Formula  Space group  System  Functional  Remark  Result
GaSb:Cd ([Cd] = 10^20.01 cm⁻³, growth temperature 700 °C, anion share 0.9)  -  -  VASP (PBEsol with hybrid band edges)  -  common logarithm of the number of holes per cubic centimeter 20.01; EA − EV 0.0118 eV; log₁₀ solid solubility (cm⁻³) 20.02; solute supersaturation Δμ -0.00426 eV
Lu₂MgNiCd  Cmcm, no. 63  -  r²SCAN  the magnetic order is undecided  maximum atomic magnetic moment μ_max 0.27 μ_B; saturation magnetization 0.00 T; abs((N_↑ − N_↓)/(N_↑ + N_↓)) at EF 0.0 %; energy of the lowest non-ferromagnetic order relative to the ferromagnetic state -1 meV per magnetic atom
TiNiGe  Pnma, no. 62  -  BEEF-vdW  -  formation energy from the elements -0.63 eV/atom
CsLiO  P4/nmm, no. 129  -  HSE06+D3  -  average volume per atom 16.4 Å³/atom
GaAs:Be ([Be] = 10^19.8 cm⁻³, growth temperature 800 °C, anion share 0.8)  -  -  VASP (PBEsol with hybrid band edges)  -  common logarithm of the number of holes per cubic centimeter 19.79; EA − EV 0.0202 eV; solute supersaturation Δμ -0.115 eV
ThNI  P4/nmm, no. 129  (001) face  HSE06, with the vacuum from r2SCAN+rVV10  -  HSE06 ionization potential 6.54 eV; EA (HSE06) 2.77 eV
NaLuS2  R-3m  (10-17) surface  r²SCAN  -  surface energy per unit area 0.58 J/m2
Ti5Mn10Al27Pb5  P4mm  -  r²SCAN  -  average volume per atom 16.6 Å³/atom
K₂HfI₆  R3̄, no. 148  -  r2SCAN+rVV10  -  formation energy from the elements -1.34 eV/atom
monovacancy (3-fold site) in HfO₂ of thickness 5 nm atop SiO₂ of thickness 3 nm  -  -  HSE06 defect levels and relaxation energies in a Poisson and trap-rate device model  -  memory window 4.93 V; log10 of the retention time in seconds 5.73; log10 of the erase time in seconds -0.391
KIr₃B₂  P6/mmm, no. 191  nonmagnetic calculation  r²SCAN  -  density ρ 13.01 g cm⁻³; E_coh 5.99 eV/atom; DOS(EF) 0.36 per eV per atom
zircon-type TaBO₄  -  start: r²SCAN  GW (G0W0@r2SCAN)  -  calculated band gap 5.62 eV
Ba₂Br₄·H₂O  Pmm2, no. 25  -  r²SCAN  -  formation energy from the elements -1.99 eV/atom
Ba₃Pd₈  R3m, no. 160  -  BEEF-vdW  -  average volume per atom 23.1 Å³/atom
NiPdBi₂  P3̄m1, no. 164  (101̄0) face  RPBE  -  activation barrier Ea for dissociating gaseous H₂ on the surface, calculated with the RPBE functional 0.47 eV; DFT-RPBE energy of side-by-side H₂ dissociation products 0.26 eV
LuI₂  P3̄m1, no. 164  compare: mixture  BEEF-vdW against the same mixture  -  E(compound) − E(competing-phase mixture) in BEEF-vdW 206 meV atom⁻¹
GdSBr  Pmmn, no. 59  -  r2SCAN with spin-orbit coupling, self-consistent  -  K (self-consistent r2SCAN+SOC) 0.17 MJ/m³; self-consistent r2SCAN magnetic anisotropy energy per magnetic atom 0.093 meV
fourfold vacancy beside Sn and Ta in polar HfO2 at Δμ(O) = −1 eV  -  -  VASP (PBEsol, Makov-Payne)  -  trap depth Et for the first electron 2.51 eV; vertical trap depth of the first electron 3.75 eV; U (correlation energy) -0.478 eV
AlPO₄  C2/c, no. 15  -  r²SCAN  -  magnetization M 0.00 μB/atom
Ti₂MoPb₂  P4/mmm, no. 123  -  r²SCAN  -  magnetization M 0.00 μB/atom
rorisite (CaClF)  P4/nmm, no. 129  -  HSE06  -  calculated band gap 7.26 eV
HfGeS₄  P2/m, no. 10  V_S[0]  r2SCAN+rVV10  -  change in total cell magnetization due to one vacancy 0.00 μ_B
NiZrS₂  P2/m, no. 10  -  r²SCAN  -  density ρ 5.22 g cm⁻³; E_coh 5.41 eV/atom; DOS(EF) 0.098 per eV per atom
KPtSb  P6₃/mmc, no. 194  (0001) face  PBE  -  work function 1.84 eV